Relaxed structures from a DFT study of a Si vacancy near the interface of Al2O3 on Si(001)

They can include metastable forms and reference structures, such as a clean host or a free molecule. Learned potentials proposed many of the starting structures, and made any amorphous part.

A periodic cell (Al108H8O186Si207), relaxed in HSE06:
509
Lattice="10.8885 10.8885 0 -10.8885 10.8885 0 0.0498 0.3116 31.9149" pbc="T T T"
O -1.15 1.681 0.012
O 1.453 4.247 0.061
O 4.073 7.109 0.122
O -6.97 7.002 0.185
Si -2.461 13.521 0.328
Si 0.24 5.299 0.53
Si 5.124 5.919 0.53
Si -4.912 10.448 0.477
Si 6.026 10.431 0.51
Si 2.74 14.076 0.487
Si -2.52 2.589 0.573
Si -5.806 5.906 0.564
Si -0.163 11.36 0.637
Si -0.208 0.444 0.731
Si 2.562 3.195 0.716
Si 3.063 8.261 0.71
Si -3.159 8.809 0.654
Si 7.764 8.796 0.684
O -1.701 14.947 0.664
Si 2.834 18.948 0.791
Si -4.101 7.011 1.829
Si 1.39 6.982 1.792
Si 6.818 7.004 1.848
Si -3.953 12.335 1.778
Si 1.47 12.564 1.837
Si -1.327 4.191 1.882
Si -1.38 9.753 1.868
Si 6.882 12.23 1.863
Si 1.106 17.558 1.921
Si 1.429 1.565 1.979
Si 4.109 4.365 1.985
Si -6.675 9.611 1.961
Si 4.314 9.705 1.995
Si 9.51 9.702 1.955
Si 4.111 15.199 1.986
Si -0.87 15.648 1.955
Si -5.322 13.783 3.134
Si -2.687 5.633 3.156
Si 0.048 8.358 3.154
Si -8.032 11.059 3.233
Si 2.841 11.128 3.174
Si 5.539 13.74 3.172
Si -2.607 16.631 3.223
Si 0.051 19.201 3.249
Si 0.009 2.886 3.332
Si 2.715 5.693 3.309
Si -2.65 11.116 3.307
Si 0.127 13.905 3.251
Si 2.711 16.513 3.337
Si -5.348 8.313 3.359
Si 5.548 8.302 3.374
Si 8.217 11.048 3.385
Si -4.015 4.249 4.545
Si -1.318 7 4.54
Si 1.436 9.741 4.506
Si -3.968 15.163 4.518
Si 1.393 4.28 4.638
Si -9.441 9.702 4.57
Si -6.693 12.461 4.568
Si -1.274 12.52 4.588
Si 4.164 12.45 4.599
Si -1.311 1.534 4.701
Si -6.772 6.986 4.653
Si 4.114 6.996 4.669
Si -3.988 9.715 4.659
Si 6.883 9.668 4.727
Si 1.446 15.151 4.73
Si -1.327 17.951 4.685
Si 2.8 2.906 5.944
Si -5.381 5.596 5.942
Si 5.527 5.604 5.929
Si 0.09 11.1 5.902
Si 0.092 0.158 5.974
Si -2.681 2.931 5.989
Si 0.032 5.656 5.961
Si -2.631 8.341 5.976
Si -8.113 8.361 5.988
Si 2.757 8.395 5.958
Si -5.374 11.091 5.975
Si 5.492 11.078 5.995
Si -2.654 13.834 5.961
Si 2.816 13.77 6.018
Si 0.047 16.541 6.008
Si 8.236 8.359 6.095
Si 1.444 1.536 7.321
Si -1.308 4.287 7.336
Si 4.164 4.263 7.299
Si -4.02 6.971 7.31
Si 1.412 7.015 7.316
Si -6.744 9.721 7.333
Si -1.26 9.735 7.289
Si 4.121 9.716 7.345
Si 1.428 12.408 7.339
Si -4.005 12.452 7.327
Si 4.168 15.153 7.34
Si 6.849 6.954 7.358
Si 9.629 9.729 7.377
Si 6.861 12.444 7.352
Si -1.307 15.17 7.354
Si 1.426 17.892 7.36
Si 0.061 2.901 8.676
Si -2.662 5.636 8.7
Si 2.801 5.634 8.654
Si -5.376 8.343 8.678
Si 5.488 8.34 8.696
Si 0.069 8.38 8.679
Si -8.107 11.063 8.701
Si -2.627 11.075 8.67
Si 2.767 11.053 8.718
Si 8.25 11.088 8.707
Si -5.383 13.809 8.679
Si 0.055 13.779 8.691
Si 5.503 13.807 8.71
Si -2.664 16.511 8.723
Si 2.805 16.513 8.692
Si 0.078 19.251 8.725
Si 1.434 4.27 10.011
Si -1.299 7.029 10.028
Si -3.989 9.703 10.023
Si 6.885 9.699 10.036
Si -6.738 12.433 10.021
Si 4.137 12.43 10.035
Si 1.427 15.146 10.03
Si -1.292 1.554 10.087
Si -4.012 4.269 10.062
Si -6.723 6.977 10.062
Si 4.146 6.97 10.065
Si -9.464 9.714 10.091
Si 1.409 9.701 10.09
Si -1.297 12.423 10.083
Si -4.024 15.145 10.063
Si -1.303 17.902 10.054
Si 0.07 5.652 11.347
Si -2.687 2.9 11.439
Si 2.772 2.883 11.374
Si -5.33 5.642 11.438
Si -8.1 8.327 11.417
Si 2.774 8.32 11.421
Si -2.652 8.353 11.431
Si 8.228 8.351 11.439
Si -5.34 11.097 11.353
Si 5.538 11.093 11.362
Si -2.694 13.773 11.434
Si 2.764 13.762 11.391
Si -5.338 16.528 11.436
Si 0.065 16.529 11.364
Si 0.051 0.175 11.468
Si 0.048 11.054 11.473
Si -1.32 4.33 12.693
Si -6.677 9.717 12.664
Si 4.2 9.713 12.669
Si -6.704 15.093 12.691
Si 4.183 15.095 12.688
Si -1.33 15.205 12.696
Si 1.428 1.552 12.798
Si -3.96 6.992 12.844
Si 1.4 6.958 12.779
Si -1.344 9.709 12.848
Si 9.542 9.715 12.841
Si -4.04 12.403 12.83
Si 1.422 12.429 12.813
Si 6.848 12.404 12.824
Si -3.971 17.878 12.848
Si 1.403 17.851 12.771
Si -0.029 2.97 14.044
Si 2.843 5.542 14.006
Si -8.007 11.023 14.049
Si 2.84 16.433 14
Si -5.34 8.444 14.095
Si 5.54 8.444 14.101
Si 2.878 11.013 14.067
Si -0.036 13.854 14.051
Si -2.587 5.596 14.219
Si 0.009 8.297 14.164
Si -5.416 13.783 14.173
Si 5.466 13.778 14.164
Si -2.594 16.481 14.219
Si 0.008 19.191 14.151
Si -2.721 11.062 14.265
Si 8.164 11.063 14.263
Si -6.715 6.987 15.251
Si 4.174 6.985 15.264
Si -9.422 9.691 15.343
Si 1.456 15.1 15.348
Si 1.461 4.206 15.351
Si 1.468 9.679 15.364
Si -1.375 1.678 15.503
Si -4.027 4.212 15.519
Si -1.377 12.565 15.512
Si -4.024 15.109 15.54
Si -6.774 12.392 15.553
Si 4.115 12.394 15.562
Si -1.27 6.962 15.679
Si -4.098 9.707 15.701
Si 6.784 9.71 15.705
Si -1.273 17.856 15.664
Si 0.479 0.617 16.384
Si 0.483 11.507 16.382
Si 2.161 2.3 16.558
Si -5.173 5.915 16.63
Si 2.691 8.136 16.628
Si 2.159 13.198 16.561
Si 2.692 19.041 16.603
Si 5.723 5.929 16.652
Si 0.532 16.716 16.741
Si 0.532 5.808 16.752
Si -2.901 8.12 17.016
Si 7.972 13.624 17.036
Si -2.89 19.017 17.016
Si -5.276 11.338 17.073
Si 5.612 11.343 17.092
Si -2.911 13.625 17.055
O 1.583 17.928 17.119
O 1.583 7.019 17.153
O -4.025 6.934 17.253
O -4.019 17.835 17.29
O -3.912 12.289 17.501
O 6.988 12.281 17.505
H 0.168 0.329 17.815
H 4.943 5.372 17.773
O -7.298 8.724 17.801
O 3.597 8.701 17.824
H 0.166 11.226 17.813
H 4.95 16.241 17.76
O 2.147 2.359 18.222
O 0.445 5.035 18.195
O 2.137 13.265 18.222
O 0.444 15.959 18.189
O -2.378 8.752 18.4
O 8.557 8.782 18.373
O -2.583 3.355 18.462
O -2.571 14.212 18.496
O -5.677 11.267 18.707
O 5.211 11.281 18.727
Al 1.062 3.612 19.259
O -9.417 10.025 19.298
O 1.449 10.037 19.291
Al -9.278 11.731 19.287
Al 1.589 11.745 19.27
Al 0.991 14.524 19.257
Al -3.868 11.772 19.399
Al 7.04 11.773 19.412
Al -7.167 8.246 19.451
Al 3.726 8.251 19.48
O 2.497 4.663 19.606
O -5.469 7.59 19.615
O -2.116 11.472 19.599
O 8.795 11.496 19.625
O 0.363 2.031 19.75
Al 1.147 6.042 19.732
O 5.418 7.578 19.68
O 0.322 12.93 19.706
O 2.422 15.535 19.675
O -5.463 15.585 19.829
O 5.323 15.585 19.836
Al 1.127 16.935 19.768
O -3.014 5.601 19.852
Al -2.27 9.627 19.939
Al 8.669 9.612 19.936
O -2.947 16.458 19.904
O 2.225 7.473 20.003
O 2.237 18.349 19.993
Al -3.233 3.758 20.135
Al -4.682 6.116 20.067
O -0.226 7.191 20.068
Al -4.601 17.019 20.101
O -0.203 18.111 20.125
Al -3.223 14.633 20.174
Al 0.828 8.77 20.348
O 6.934 10.145 20.286
O -4.008 10.165 20.317
O -4.294 13.169 20.328
O 6.58 13.191 20.299
Al -6.433 11.076 20.388
Al 4.438 11.128 20.414
Al 0.851 19.666 20.378
O -7.968 11.932 20.474
O 2.879 11.946 20.49
O 0.135 15.595 20.531
Al 3.914 4.421 20.57
O 0.268 4.674 20.556
Al -1.072 12.444 20.644
Al 3.846 15.29 20.625
Al -1.053 1.573 20.675
Al -1.813 6.648 20.667
O -6.611 9.389 20.679
O 4.288 9.427 20.677
O -0.753 9.586 20.821
Al -1.728 17.447 20.761
O -0.716 20.534 20.845
Al -4.878 8.7 20.967
Al 6.022 8.747 20.952
O -1.814 3.131 21.146
O -2.853 8.106 21.086
O -2.791 18.953 21.08
O -1.816 13.964 21.208
O -6.73 13.915 21.61
O 4.103 13.886 21.665
O 6.159 6.531 21.847
O -4.796 6.591 21.809
O -5.696 11.607 21.922
O 5.283 11.6 21.906
O 3.429 5.479 22.009
Al -8.014 12.758 22.045
Al 2.705 12.82 22.029
O 6.932 14.936 22.041
O 3.392 16.369 22.047
Al -0.491 4.504 22.107
O 1.348 9.159 22.116
O -0.322 11.761 22.059
Al -5.035 13.364 22.073
Al 5.853 13.376 22.07
O -3.946 14.895 22.105
O 1.366 20.052 22.135
O -0.339 0.924 22.153
O -1.833 5.727 22.206
Al -0.405 15.219 22.164
O 1.575 3.099 22.335
O 1.46 14.073 22.285
O -1.792 16.508 22.297
Al -0.276 9.98 22.53
Al -0.249 20.882 22.568
O -4.717 9.106 22.741
O 6.252 9.124 22.716
Al 4.691 6.413 22.779
Al 4.642 17.333 22.778
Al -2.553 3.124 22.947
Al 2.171 4.643 22.948
Al -2.72 8.423 22.899
Al 8.203 8.401 22.883
Al -4.279 10.899 22.925
Al 6.724 10.919 22.911
O -3.563 12.522 22.945
O 7.413 12.542 22.88
O 0.722 5.617 23.01
Al -2.568 13.957 23.019
Al 2.175 15.507 23.021
Al -3.694 5.563 23.106
Al -3.642 16.415 23.132
O 0.712 16.443 23.076
O 4.012 7.924 23.23
O -0.926 8.284 23.21
O -0.906 19.109 23.179
O -6.944 7.929 23.288
O -2.593 10.189 23.257
O 8.402 10.173 23.294
O -8.733 11.777 23.301
O 2.063 11.802 23.294
Al 0.492 1.949 23.409
O -0.797 3.252 23.391
Al 2.443 8.705 23.372
O -0.827 13.974 23.498
Al 2.367 19.572 23.451
Al 0.337 12.566 23.59
Al 0.007 6.968 23.941
O -3.262 7.142 23.988
O -5.682 13.555 23.972
O 5.366 13.623 23.973
O -5.406 16.397 24.034
O 5.477 16.431 23.999
Al -0.024 17.797 23.966
O -3.245 18.01 23.979
Al 4.985 9.178 24.235
O -2.934 4.339 24.29
Al -5.972 9.129 24.306
O -0.199 10.783 24.255
O -0.031 21.488 24.328
O 2.942 4.109 24.42
O 2.999 14.915 24.432
O -2.92 15.189 24.377
O -5.251 10.78 24.498
O 5.79 10.803 24.483
O 1.481 7.793 24.558
O 3.228 9.772 24.579
O 1.423 18.637 24.619
Al -6.186 15.038 24.712
Al 4.754 15.064 24.737
O -7.789 9.685 24.767
Al -1.835 10.53 24.836
Al 9.197 10.388 24.889
Al -8.958 11.252 25.039
Al 2.183 11.27 25.034
Al -5.973 12.242 25.069
Al 5.12 12.289 25.056
O 0.935 2.06 25.217
O -0.636 6.105 25.339
O 1.023 12.85 25.354
O -0.626 16.954 25.407
O 3.473 12.377 25.541
Al -2.036 5.042 25.584
Al 7.344 7.666 25.645
O 5.662 8.284 25.638
Al -3.544 7.671 25.677
O -5.246 8.24 25.683
O 8.545 8.979 25.746
O -2.476 9.137 25.735
O -7.595 12.394 25.678
Al -2.054 15.957 25.663
Al 2.252 3.098 25.821
Al 2.329 13.95 25.876
O -2.309 11.723 26.043
Al 1.958 8.331 26.205
O 8.574 11.423 26.215
Al 1.975 19.292 26.224
O -3.169 6.081 26.445
O 1.477 10.109 26.395
O -9.504 10.178 26.51
O -5.153 12.805 26.548
O -6.462 15.156 26.488
O 4.526 15.242 26.505
O 1.816 15.741 26.502
O -3.235 16.98 26.451
O 1.812 4.836 26.552
O 5.872 12.861 26.565
O -1.054 4.181 26.81
O 3.435 7.372 26.757
O 3.404 18.225 26.831
Al 0.248 5.658 26.907
Al 0.374 16.622 26.933
Al -3.621 12.194 27.046
Al 3.346 5.633 27.066
O -1.116 15.222 27.087
Al 3.315 16.456 27.144
O 0.763 7.427 27.172
Al 7.347 12.203 27.181
O 0.754 18.389 27.233
Al -5.796 8.007 27.441
Al 5.133 8.092 27.417
Al 8.189 9.705 27.387
Al -2.688 9.635 27.454
O 2.888 13.635 27.584
O -3.652 8.205 27.716
O 7.165 8.261 27.687
Al 0.462 10.751 27.709
O -8.229 13.695 27.743
Al -6.273 13.667 27.668
Al 4.73 13.719 27.691
Al 0.353 21.669 27.81
O -0.952 9.65 27.913
Al -1.275 13.636 27.87
Al -1.23 2.935 28.006
O -1.007 20.538 28.026
O -3.856 10.836 28.132
O -3.004 13.461 28.062
Al -3.299 6.516 28.185
O 7.027 10.84 28.22
O 7.956 13.475 28.19
Al -3.409 17.455 28.168
O -5.244 6.483 28.296
O 5.581 6.499 28.271
O -0.3 12.26 28.29
O -0.284 1.472 28.355
O -6.217 9.349 28.402
O 4.65 9.389 28.406
Al -0.249 8.066 28.481
Al -0.32 18.937 28.541
O -1.472 6.849 28.569
O -1.571 17.721 28.557
O 0.483 5.152 28.674
O 3.263 5.216 28.847
O -6.531 12.155 28.774
O 4.46 12.214 28.843
Al 1.867 4.114 28.876
O 1.83 10.95 28.89
Al 2.72 12.471 28.875
O -5.394 14.591 28.938
O 3.29 16.104 28.934
O 0.533 16.237 28.859
O -9.16 10.835 29.016
Al -8.258 12.335 28.966
O 5.607 14.63 28.981
Al -5.46 10.699 29.099
Al 5.431 10.72 29.144
Al -1.23 16.015 29.052
O -3.038 15.994 29.175
O -2.925 5.16 29.293
Al 4.941 5.341 29.426
Al -3.708 14.405 29.411
O -1.007 14.286 29.54
Al 7.281 14.466 29.545
Al 4.994 16.238 29.455
Al -1.09 5.361 29.631
O -1.001 3.462 29.697
Al 1.837 15.399 29.735
O 0.633 8.599 29.801
O 1.623 13.555 29.819
O 1.62 2.626 29.924
O 0.415 19.374 29.988
Al -0.014 12.874 30.076
Al -0.069 2.028 30.21
Al 1.468 9.945 30.331
Al 1.274 20.737 30.452
O -5.17 10.892 30.809
O 5.755 10.862 30.854
O 0.422 11.284 31.004
O -3.386 13.872 30.99
O -5.382 16.422 31.027
O -10.557 11.276 31.078
O 5.525 16.461 31.062
O -0.581 5.993 31.159
H -2.688 8.749 31.184
H 8.265 8.731 31.225
O 7.537 14.032 31.178
O 2.651 9.604 31.484
H -7.473 13.774 31.544
O 2.026 15.5 31.47
O -8.457 9.464 31.619
H 3.69 13.517 31.578
O -1.073 12.869 31.788
